Within r²SCAN+D3(BJ)+SOC, La3Al2 in P4/mbm is found to have a near-Fermi-level density of states (DOS, window half-width ≈ 0.4 eV) of 1.117 states/eV per atom.